Computed values

Task: estimate the PBEsol result for orthorhombic Au<sub>12</sub>Sn<sub>3</sub>Sb (Fmm2, no. 42) (remark: doubtful: it relaxed to a cell whose proportions differ from the given one's by over 8%).
Answer: enthalpy of formation -0.05 eV/atom